DFT results

According to PET-OMAD-S (machine-learned potential), ordered Ge0.75Si0.25O2 (space group C2/m) (-2.4% [100] uniaxial strain) has a strain energy per atom of 3.591 meV per atom and a longitudinal stress in uniaxial tension (+) or compression (−) of -5.417 GPa.
At the PET-OMat-S (machine-learned potential) level, CuFeLa4O8 (space group Cmmm) ((010) in-plane biaxial strain of +0.8%) shows a strain energy per atom of 1.658 meV per atom and an avg. in-plane stress (+ = tension) of 2.230 GPa.
According to PBEsol, rock-salt yttrium(III) nitride (space group Fm-3m) (-4.5% [110] uniaxial strain, lateral dimensions fixed) has a strain energy per atom of 33.63 meV per atom and a longitudinal stress in uniaxial tension (+) or compression (−) of -17.37 GPa.
According to PBE, HfTiRu2O8 (space group P2/m) (-1.2% uniaxial strain along [100]) has a strain energy per atom of 0.570 meV per atom and a longitudinal stress in uniaxial tension (+) or compression (−) of -1.302 GPa.
According to MACE-MPA-0 (machine-learned potential), Co2Cu (space group P-3m1) (+1% biaxial strain in the (0001) plane) has a strain energy per atom of 2.734 meV per atom and an avg. in-plane stress (+ = tension) of 3.784 GPa.
At the PBEsol level, Al2Ga2InP6Y (space group Cm) ((010) in-plane biaxial strain of -1.6%) shows a strain energy per atom of 5.060 meV per atom and an avg. in-plane stress (+ = tension) of -2.174 GPa.
According to PBEsol, ordered PbSn2S1.5Se1.5 (space group P2/m) ((001) in-plane biaxial strain of +0.8%) has a strain energy per atom of 0.775 meV per atom and an avg. in-plane stress (+ = tension) of 0.628 GPa.
At the PET-MAD-S 1.6 (machine-learned potential) level, CuN2RbTi (space group P-4m2) (-3% [100] uniaxial strain) shows a strain energy per atom of 6.102 meV per atom and a longitudinal stress in uniaxial tension (+) or compression (−) of -3.750 GPa.
According to r2SCAN, wurtzite GaN (space group P63mc) (+1.2% biaxial strain in the (0001) plane) has a strain energy per atom of 4.396 meV per atom and an avg. in-plane stress (+ = tension) of 5.190 GPa.
At the GFN1-xTB (tight binding) level, GaAl2As3 (space group Imm2) (+3% biaxial strain in the (001) plane, other dimensions held) shows a strain energy per atom of 15.95 meV per atom and an avg. in-plane stress (+ = tension) of 3.467 GPa.
According to bond-order (force field), Cd2ZnTe3 (space group I-4m2) (-3% uniaxial strain along [001]) has a strain energy per atom of 2.955 meV per atom and a longitudinal stress in uniaxial tension (+) or compression (−) of -0.963 GPa.
At the rVV10 level, PdSSe (space group Pca2_1) (+1.5% biaxial strain in (001), no Poisson relaxation) shows a strain energy per atom of 3.790 meV per atom and an avg. in-plane stress (+ = tension) of 1.828 GPa.
At the r2SCAN level, ordered GeSe0.375Te0.625 (space group Cm) (+3% biaxial strain in (001), no Poisson relaxation) shows a strain energy per atom of 9.794 meV per atom and an avg. in-plane stress (+ = tension) of 1.970 GPa.
At the PBEsol level, an isolated sheet of molybdenum(IV) telluride (under an in-plane biaxial strain of +0.5%) shows a strain energy per atom of 0.460 meV per atom and an average in-plane stress (tensile positive) of 0.544 N/m.
At the EAM (force field) level, Co5CuPt2 (space group P3m1) ((0001) in-plane biaxial strain of +1.5%) shows a strain energy per atom of 4.697 meV per atom and an avg. in-plane stress (+ = tension) of 4.101 GPa.
At the PBE level, Co5Rh2Ru2Ta3 (space group Pmm2) ((001) in-plane biaxial strain of -3%) (remark: doubtful) shows a strain energy per atom of 28.72 meV per atom.
At the rev-vdW-DF2 level, gallium monosulfide (space group R-3m) (-3% [1-100] uniaxial strain, lateral dimensions fixed) (remark: doubtful: it includes the strain energy of another functional's geometry) shows a strain energy per atom of 6.918 meV per atom.
At the r2SCAN level, scandium orthotantalate (space group Cmc2_1) (-1.5% [010] uniaxial strain) shows a strain energy per atom of 1.044 meV per atom and a longitudinal stress in uniaxial tension (+) or compression (−) of -1.489 GPa.
According to r2SCAN, chalcopyrite CdSb2Sn ((001) in-plane biaxial strain of +0.75%) has a strain energy per atom of 0.606 meV per atom and an avg. in-plane stress (+ = tension) of 0.414 GPa.
At the r2SCAN level, MgZnSi2O6 (space group C2/c) (+2.25% shear strain between [100] and [010]) shows a strain energy per atom of 1.153 meV per atom and a shear stress component of 1.508 GPa.
At the LDA level, disodium peroxide (space group P-62m) (-2.4% biaxial strain in (11-20), no Poisson relaxation) shows a strain energy per atom of 6.922 meV per atom and an avg. in-plane stress (+ = tension) of -4.313 GPa.
At the MACE-MPA-0 (machine-learned potential) level, bismuth antimonide (space group R3m) (+3% [0001] uniaxial strain) (remark: doubtful: it relaxed to a cell whose proportions differ from the given one's by over 8%) shows a strain energy per atom of 1.590 meV per atom and a longitudinal stress in uniaxial tension (+) or compression (−) of 0.495 GPa.
According to PET-OMat-S (machine-learned potential), ZrTa3Si4 (space group Pm) (+1.8% shear strain between [001] and [010]) has a strain energy per atom of 2.322 meV per atom and a shear stress component of 2.592 GPa.
According to PET-OMat-S (machine-learned potential), In2GaBAs4 (space group I-4) (-1% biaxial strain in the (100) plane) has a strain energy per atom of 1.528 meV per atom and an avg. in-plane stress (+ = tension) of -1.055 GPa.
At the SevenNet-l3i5 (machine-learned potential) level, ZrTaNb2N4 (space group P3m1) (+2.4% biaxial strain in the (0001) plane) shows a strain energy per atom of 20.05 meV per atom and an avg. in-plane stress (+ = tension) of 11.45 GPa.
At the PET-MAD-S 1.6 (machine-learned potential) level, B20 NiSi (space group P213) (+0.8% biaxial strain in the (001) plane) shows a strain energy per atom of 0.265 meV per atom and an avg. in-plane stress (+ = tension) of 0.468 GPa.
At the PBEsol level, ordered In0.5Ga0.5As (space group Cm) (+2.4% [010] uniaxial strain, lateral dimensions fixed) shows a strain energy per atom of 4.237 meV per atom and a longitudinal stress in uniaxial tension (+) or compression (−) of 2.429 GPa.
At the PBE level, GaInN3Sc (space group P3m1) (+2.25% [1-100] uniaxial strain, lateral dimensions fixed) shows a strain energy per atom of 4.851 meV per atom and a longitudinal stress in uniaxial tension (+) or compression (−) of 5.003 GPa.
According to SevenNet-0 (machine-learned potential), CoMn2NiP2 (space group P2_1/m) (+1.5% [001]/[010] shear strain) has a strain energy per atom of 0.497 meV per atom and a shear stress component of 0.938 GPa.
At the MACE-MPA-0 (machine-learned potential) level, O4TiW (space group C2/m) ((001) in-plane biaxial strain of -1.5%) shows a strain energy per atom of 4.572 meV per atom and an avg. in-plane stress (+ = tension) of -3.841 GPa.
At the PBEsol level, Al4InN6Sc (space group Cm) (+1.5% biaxial strain in (010), no Poisson relaxation) shows a strain energy per atom of 5.841 meV per atom and an avg. in-plane stress (+ = tension) of 5.750 GPa.
According to LDA, cubic caesium tin bromide (space group Pm-3m) ((110) in-plane biaxial strain of +0.5%) has a strain energy per atom of 0.227 meV per atom and an avg. in-plane stress (+ = tension) of 0.193 GPa.